Calculated properties

| compound | space group | case | theory | remark | result |
|---|---|---|---|---|---|
| single Cl atom adsorbed on clean GaAs(110) | - | - | transition-state theory on HSE06//r2SCAN+rVV10 with r2SCAN+rVV10's prefactor | the same calculation in r2SCAN+rVV10 missed its lab check on barriers; the program warned about an electronic state | hopping rate per path in the easiest direction at 25 °C 1400 s⁻¹; hopping rate per path in the easiest direction at 100 °C 100000 s⁻¹; hopping rate per path in the easiest direction at 250 °C 1.4e+07 s⁻¹; hopping rate per path in the easiest direction at 400 °C 2.2e+08 s⁻¹ |
| Si2H6 on the unpassivated, Ti-terminated (111) surface of TiN | - | undissociated, 1.08 molecules/nm² | vdW-DF2 | the same calculation in r2SCAN+rVV10 missed its lab check; at best metastable, as a reacted form is lower in r2SCAN+rVV10 | energy of adsorption, negative when adsorption is favorable -1.16 eV |
| amorphous In-Ga-Zn-O (In:Ga:Zn = 1:4:1) | - | Ga atom (bonded to 5 O; 3.19 Å from the defect) at an O vacancy holding one H (charge -1; as H on metal; the missing O was bonded to 1 In, 1 Ga and 1 Zn; nearest metals Zn at 2.2 Å, Ga at 2.2 Å, In at 2.5 Å, Ga at 2.8 Å and Zn at 3.1 Å) | HSE06 on r2SCAN geometries | such values missed their lab check; a learned potential made the glass; it may ionize in a larger cell; metals trap two of the electrons, and in HSE06 such forms are almost never as stable as charge +1 | ⁷¹Ga QCC (C_Q) 24.1 MHz |
| amorphous In-Ga-Zn-O (In:Ga:Zn = 2:3:1) | - | Ga atom (neighbours O at 1.81, 1.85, 1.85 and 1.94 Å; nearest metal In at 3.05 Å; 2.7 Å from the defect) at interstitial H (charge +1; as a hydroxyl; nearest metals Ga at 2.5 Å, In at 2.6 Å, Ga at 2.7 Å, In at 2.9 Å and Ga at 2.9 Å) | LAK ΔSCF on r2SCAN geometries | not checked against measurements; a learned potential made the glass; without the cell's charged background, about 0.2 eV higher per unit of positive charge | Ga 2p XPS binding energy shift vs. the mean over Ga atoms in the defect-free film 0.10 eV |
| Al/Hf(0001) (single adatom, B step, triangular microfacet) | - | - | transition-state theory on RPBE with PBEsol's prefactor | the same calculation in r2SCAN+rVV10 missed its lab check on barriers | single-path rate of terrace migration by hopping at 25 °C 7.3e+07 s⁻¹; single-path rate of terrace migration by hopping at 100 °C 6.9e+08 s⁻¹; single-path rate of terrace migration by hopping at 250 °C 8.9e+09 s⁻¹; single-path rate of terrace migration by hopping at 400 °C 3.7e+10 s⁻¹ |
| monoclinic HfO2 | P21/c | Ca on Hf's site next to Ta on Hf's site, in its lowest form at each charge | DD-r2SCAN | not checked against measurements | (2-/-) defect level above the top of the valence band 5.47 eV; pressure coefficient of ε(-1/-2) − EV 24 meV/GPa; pressure coefficient of the (-1/-2) transition level relative to the conduction band, as depth below the CBM -16 meV/GPa |
| Cl_i in a-Ga-Zn-O (Ga:Zn = 1:1) | - | averaged across sites | hybrid DFT (HSE06) | a learned potential made the glass; not checked against measurements; a lower hop is often missed; one hop doesn't show how mobile it is | minimum Ea for a single Cl hop (q = -1) 1.34 eV |
| SiH2CH3 on silicon-terminated tetragonal MoSi2(112) with a pre-existing N(CH3)2 coverage of 4.0 per nm² | - | 1.24 nm² surface supercell | r2SCAN+rVV10//rev-vdW-DF2 | the same calculation in rev-vdW-DF2 missed its lab check on clean surfaces | formation energy (gas-phase references: CH4, SiH4, H2) -0.09 eV; E_ads − E_ads(clean surface), positive if weaker 0.58 eV |
| reaction Rh(EtCp)(cod)* → Rh(EtCp)* + cod* on Rh(111) precovered with 7.6 O per nm² | - | 1.57 nm² cell, cod: 1,5-cyclooctadiene | r2SCAN+rVV10//rev-vdW-DF2 | the same calculation in rev-vdW-DF2 missed its lab check on clean surfaces' barriers; the layer has a lower arrangement that the search missed; the search may have missed a lower arrangement of the layer; the path may rise further; only an estimate, as no saddle converged; the slab's lower magnetic state isn't used | transition-state energy referenced to the vapour-phase reactant -0.22 eV |
| OH- and H-covered (10-10) face of GaN (one OH on each topmost gallium, one H on each topmost nitrogen) | - | etch step *Ga + *NH + HF(g) + H2O(g) → *Ga-F + *NH-H + H2O(g) (HF splitting its H-F bond over Ga and NH, with H2O as the proton's relay), 0.99 nm² supercell | rev-vdW-DF2//r2SCAN+rVV10 | not checked against measurements; other bonds change too | energy of the separated products relative to the separated reactants -0.79 eV; relative energy of the adsorbed product state (separated reactants = 0) -1.43 eV; desorption energy E_des of the volatile product 0.64 eV |
| the gas-phase dissociative ionization e⁻ + Zr(OMe)4(PH3) → Zr(OMe)3(PH3) + OCH3⁺ (rearranged) + 2 e⁻ | - | - | r2SCAN-D4//ωB97X-D3(BJ) | not checked against measurements | thermochemical threshold at 0 K 11.93 eV |
| a single Si adatom on 4H-SiC(0001), with one H on each top Si atom | - | - | rev-vdW-DF2 | not checked against measurements; the adatom is metastable, as it's lower once it enters or rearranges the surface; it has partly or wholly broken a bond of the surface | energy change on adsorbing an isolated atom on the surface (negative if bound) -1.959 eV |
| (101) face of alpha-cristobalite SiO2 carrying 4.9 hydroxyls per square nanometre as single silanols | - | Ga atom (bonded to 3 Cl, and to O of the surface) of intact adsorbed Ga2Cl6, adsorption density 0.61 nm⁻² | r2SCAN ΔSCF on r2SCAN+rVV10 geometries | its lab check passed, but had no case like this; partly dissociated, with a bond stretched by over 18%; its calibration, in a metal, may not carry over | Ga 2p3/2 core ionization energy (relative to the vacuum level of the surface with no adsorbate, calibrated using one experimental peak) 1125.14 eV |
| F⁻-induced Si–O bond scission of Si(OH)3-OH in water | - | 1 further explicit water, etchant at 1 mol/L, associative path | LC-ωPBE-D3(BJ)/SMD//B3LYP-D4 | this method missed its lab check; with so few waters the barrier may be far off | Δ‡G at 25 °C (greatest increase from the reactants or any preceding local minimum) 64.4 kJ/mol; log10 of the per-bond transition state theory rate in s⁻¹ at 25 °C in 1 M etchant 1.5 |
| rutile (TiO2) | - | Os(Ti) center, charge +1, spin 3/2, about D2h symmetry, nucleus: O with 1 Os at 1.96 Å and 2 Ti at 1.99 to 2.00 Å, 1.96 Å from the atom with the most spin, mean of 2 alike | r2SCAN on HSE06 geometries | - | e²qQ/h for ¹⁷O -3.77 MHz; atomic spin population (Voronoi partitioning) 0.104 electrons |
| β-Ga2O3 | C2/m | Mg on Ga's site next to a vacancy of Ga, on the Ga site with 4 O neighbours at a mean 1.84 Å and the Ga site with 4 O neighbours at a mean 1.84 Å, net spin 2 μB at charge +2 and 1 μB at charge +1 | DFT (r2SCAN) | the same atoms are lower as another defect; one charge would lose its carrier to a band; from an extrapolated curve; such barriers missed their lab check, and real ones can be far lower | ΔEb for electron capture, q = +2 (classical, from potential energy curves along the configuration coordinate) 1.66 eV; non-radiative electron-capture barrier by Marcus theory, starting from charge state +2 1.29 eV |
| gaseous Nb(O)H(OiPr)2 | - | name: hydridodiisopropoxooxoniobium | binary-encounter-Bethe (BEB) theory on G0W0 levels//ωB97X-D3(BJ) | not checked against measurements | ⟨σ_ion v⟩ for Maxwellian electrons at kT_e = 2 eV 4.2e-16 m³/s; ⟨σ_ion v⟩ for Maxwellian electrons at kT_e = 3 eV 4.1e-15 m³/s; ⟨σ_ion v⟩ for Maxwellian electrons at kT_e = 5 eV 3.1e-14 m³/s; ⟨σ_ion v⟩ for Maxwellian electrons at kT_e = 10 eV 1.7e-13 m³/s |
| H2O* + I* → HI* + OH* step on Al-terminated ZrAl3(110) with the D0₂₃ structure | - | - | RPBE//rev-vdW-DF2 | not checked against measurements | reaction energy with each species adsorbed separately 0.61 eV |
| tetragonal (P4mm) PbZr0.5Ti0.5O3(001) sandwiched between short-circuited Al(001) electrodes | - | 16 cation planes thick, ending in (Zr,Ti)O2 below and PbO above, ordered alloy, fcc Al strained to fit the film, abrupt single-domain model, polarized toward the top interface, planes counted from the interface that the polarization points away from | r2SCAN+rVV10 | not checked against measurements; an electrode reconstructed | out-of-plane polar offset Δz(cation–anion) at cation plane 13 0.40 Å; out-of-plane polar offset Δz(cation–anion) at cation plane 14 0.53 Å; out-of-plane polar offset Δz(cation–anion) at cation plane 15 0.39 Å; out-of-plane polar offset Δz(cation–anion) at cation plane 16 0.84 Å |
| F on O's site in amorphous InGaZnO4 of low density (5.24 g/cm³) | - | - | HSE06 (relaxed in HSE06) | a learned potential made the glass; not checked against measurements; a lower hop is often missed; one hop doesn't show how mobile it is | std. dev. over sites of the minimum single-hop F migration energy, charge state +1 0.70 eV |
| amorphous In-Ga-Zn-O (In:Ga:Zn = 5:1:6) | - | O atom (bonded to 1 In, 1 Ga and 2 Zn at 1.83 to 2.35 Å), pristine, quenched model 5 | DFT (r2SCAN) | such values missed their lab check; a learned potential made the glass | ¹⁷O C_Q -3.07 MHz; asymmetry ηQ of the quadrupole coupling tensor 0.76 |
| MgO | - | (F(O) + F(O)) complex, charge +1, spin 1/2, about D2h symmetry, nucleus: Mg with 5 O at 2.04 to 2.10 Å and 1 F at 2.19 Å, 3.09 Å from the atom with the most spin, mean of 4 alike | PBEsol on HSE06 geometries | this charge is never the stable one | e²qQ/h for ²⁵Mg 5.25 MHz; atomic spin population (Voronoi partitioning) 0.018 electrons |
| GeO2/Ge(001) stack | - | Ge atom (bonded to 2 O at 1.76 to 1.98 Å and 2 Ge at 2.42 to 2.45 Å; 2.4 Å from the defect's centre; 1.0 Å into the Ge from the interface) at interstitial H (charge +1; 1.0 Å into the amorphous GeO2 from the interface) in a stack | r2SCAN ΔSCF on HSE06 geometries | atoms' shifts narrowly missed their lab check; one small model of the interface | Ge 2p CLS vs. the same atom with the defect absent 0.65 eV |
| amorphous indium-zinc oxide (1:1 In:Zn) | - | Zn atom (bonded to 4 O at 1.93 to 2.08 Å), pristine, quenched model 5 | HSE06 on r2SCAN geometries | such values missed their lab check; a learned potential made the glass | electric quadrupole interaction constant C_Q(⁶⁷Zn) -17.9 MHz |
| an NbOI2-type monolayer of TiOCl2 | - | in a form with the cell's two metals shifted opposite ways, on the polar form's lattice | DFT (LDA) | not checked against measurements | energy referenced to the polar configuration 3.35 meV per 8-atom cell |
| AlH3I* → AlH2I* + H*, Al/Cu-terminated η2-CuAl(001), axes b < c < a | - | - | rev-vdW-DF2 | this method puts whole depositions too far uphill | reaction energy with each species adsorbed separately 0.24 eV |
| Si dangling bond (backed by two Si and one O) with added SH near the interface of SiO2 on Si0.75Ge0.25(001) strained to Si | - | d_int = 0.8 Å (in Si0.75Ge0.25, from interface #2) | HISS | one site in one model; shallow levels aren't counted; a lower structure may be missing | sole stable charge state within the Si0.75Ge0.25 band gap 0.00 e |
| CH3OH(a) → CH2OH(a) + H(a) on the Mo(321) surface with a preadsorbed fluorine density of 10.8 atoms/nm² | - | 1.11 nm² surface supercell | RPBE//rev-vdW-DF2 | - | activation barrier for the back reaction starting from separately adsorbed products 0.60 eV; transition-state energy referenced to the vapour-phase reactant 1.52 eV; ΔΔE_TS (covered − clean, each vs. gas phase) 1.14 eV |
| clean CuO(111) | - | reaction CuCl2(PMe3)* + 2 H* (on O) → Cu vacancy holding 2 H + CuCl2(PMe3)(g) at a top Cu atom (originally bonded to 3 O), surface unit cell of 1.39 nm² | HSE06-D3(BJ)//r2SCAN+rVV10 | not checked against measurements; a state may be metastable; another spin state is close in energy; r2SCAN+rVV10 distorts this crystal's cell | desorption energy (E_des) of the etch product 2.68 eV |
| amorphous gallium-zinc oxide (5:1 Ga:Zn) | - | O atom (bonded to 1 Ga and 2 Zn; to 2 Ga and 2 Zn without the defect; 2.20 Å from the defect) at an O vacancy holding two H (charge 0; as two H on metals; the missing O was bonded to 2 Ga and 1 Zn; nearest metals Ga at 1.7 Å, Ga at 1.9 Å, Zn at 2.0 Å, Ga at 3.0 Å and Ga at 3.2 Å) | DFT (r2SCAN) | such values missed their lab check; a learned potential made the glass | ¹⁷O C_Q 4.36 MHz; asymmetry ηQ of the quadrupole coupling tensor 0.34 |
| dissociation of adsorbed AlClI2 into AlI2* and Cl* on the Al/Co-terminated (110) surface of CoAl at a Cl precoverage of 6.6 nm⁻² | - | 0.91 nm² surface supercell | harmonic transition-state theory on optB88-vdW//rev-vdW-DF2 | the same calculation in rev-vdW-DF2 missed its lab check on clean surfaces' barriers; the program warned about an electronic state; the layer rearranges into a higher form than its reference, and a lower one may exist; any barrier to entering the layer is left out; no saddle was found on the path; may be too fast, as any rise to the separated fragments isn't counted | log10 of the reactive sticking coefficient at 300 °C, neglecting site blocking by the layer -1.9 |
| reaction Ru(dmpd)2* → Ru(CH3C(CH2)CHC(CH2)CH2)(dmpd)* + H* on Ru(10-15) precovered with 1.2 dmpd per nm² | - | 1.69 nm² cell, dmpd: 2,4-dimethylpentadienyl | optB88-vdW//rev-vdW-DF2 | the same calculation in rev-vdW-DF2 missed its lab check on clean surfaces' barriers; it binds differently on the clean surface | ΔΔE_TS (covered − clean, each vs. gas phase) 0.96 eV |